DFT results

* Ba2Ag2SnAs (P-6m2): PBEsol V/N 29.2 A^3/atom
* wurtzite AlP (#186), at 3 GPa: PBEsol V/N 19.8 A^3/atom
* K2PbI4 (#12): r2SCAN V/N 44.3 A^3/atom
* NbIr5Al4 (#123): PET-OMAD-S (machine-learned potential) V/N 13.8 A^3/atom